BiTlCs2F6 (Fm-3m) by r2SCAN → bulk over shear modulus 3.31, longitudinal sound speed 2.86 km/s, transverse sound speed 1.33 km/s, mean sound speed 1.50 km/s, Debye temperature 156 K, minimum lattice thermal conductivity 0.37 W/(m K)
ScZr5Al3 (P63/mcm) by r2SCAN (remark: metallic, and in good metals electrons carry most of the heat) → bulk over shear modulus 1.74, longitudinal sound speed 5.86 km/s, transverse sound speed 3.34 km/s, mean sound speed 3.72 km/s, Debye temperature 403 K, minimum lattice thermal conductivity 0.93 W/(m K)